Computed values

Compound, Space group, System, Functional, Remark, Result
CoNi2Se4, C2/m, "+1% biaxial strain in the (010) plane, other dimensions held", r2SCAN meta-GGA, -, density of states within about 0.2 eV of the Fermi energy 0.591 states/eV per atom; E_strained − E_unstrained 1.913 meV/atom; ⟨σ_∥⟩ (tension positive) 2.047 GPa
trigonal Hf2SnSe3Te3, P3m1, -, DFT-LDA, "doubtful: the average over energy may be far from the value at the Fermi level itself, and can even change the other way", density of states within about 0.2 eV of the Fermi energy 0.237 states/eV per atom
cubic PuZn2, Fd-3m, -, HSE06 hybrid DFT, -, density of states within about 0.2 eV of the Fermi energy 1.109 states/eV per atom; near-E_F spin polarization 45.83 %; max. atomic spin moment m_s 5.262 μB
epsilon-ditungsten carbide, -, -2% (11-20) biaxial strain, DFT-LDA, -, density of states within about 0.2 eV of the Fermi energy 0.563 states/eV per atom
cubic SnNi3S4, P-43m, -, TASK, -, density of states within about 0.2 eV of the Fermi energy 0.832 states/eV per atom
trigonal Ti2CoPd2Si4, P-3m1, "+1.6% [11-20] uniaxial strain, lateral dimensions fixed", DFT (PBEsol), -, density of states within about 0.2 eV of the Fermi energy 0.600 states/eV per atom; E_strained − E_unstrained 2.416 meV/atom; stress along the uniaxial loading direction (positive for tension) 3.689 GPa
Ga4BN2As3, R3m, -, r2SCAN meta-GGA, -, density of states within about 0.2 eV of the Fermi energy 0.120 states/eV per atom
tetragonal LaNd2SnO, P4/mmm, +2% (001) biaxial strain, DFT (PBEsol), "doubtful: the cells may be in different spin or electronic states, so their differences needn't come from the stated change", density of states within about 0.2 eV of the Fermi energy 3.409 states/eV per atom; near-E_F spin polarization 87.67 %; max. atomic spin moment m_s 3.292 μB; E_strained − E_unstrained 8.662 meV/atom
YPd5Al4, P4/mmm, -0.75% uniaxial strain along [100], r2SCAN meta-GGA, doubtful, density of states within about 0.2 eV of the Fermi energy 0.373 states/eV per atom
tetragonal NiAgIr6, P4/mmm, -, r2SCAN meta-GGA, -, density of states within about 0.2 eV of the Fermi energy 0.970 states/eV per atom; near-E_F spin polarization -23.52 %; polycrystalline shear modulus in the Voigt-Reuss-Hill approximation 132.0 GPa; E_Hill 345.1 GPa; single-crystal elastic constant C11 429.2 GPa; single-crystal elastic constant C12 232.5 GPa
TiMoReTe6, Cm, -, rev-vdW-DF2, -, density of states within about 0.2 eV of the Fermi energy 0.326 states/eV per atom
hexagonal YZnAl, P63/mmc, -3.6% (0001) biaxial strain, r2SCAN meta-GGA, "doubtful: the average over energy may be far from the value at the Fermi level itself, and can even change the other way", density of states within about 0.2 eV of the Fermi energy 0.534 states/eV per atom
rhombohedral Rh4Fe, R-3m, 12 GPa, DFT-LDA, -, density of states within about 0.2 eV of the Fermi energy 1.273 states/eV per atom; near-E_F spin polarization 1.34 %; max. atomic spin moment m_s 2.283 μB
orthorhombic Mn2Ni4PtPd, Pmmm, -, MS-PBEl, -, density of states within about 0.2 eV of the Fermi energy 0.538 states/eV per atom; near-E_F spin polarization -9.16 %; max. atomic spin moment m_s 3.732 μB
tetragonal CoPt2Ni5, I4/mmm, -1.5% uniaxial deformation along [001], r2SCAN meta-GGA, -, density of states within about 0.2 eV of the Fermi energy 0.972 states/eV per atom; near-E_F spin polarization -64.67 %; max. atomic spin moment m_s 2.114 μB
monoclinic Ti3Al7, C2/m, -, optB88-vdW, -, density of states within about 0.2 eV of the Fermi energy 0.475 states/eV per atom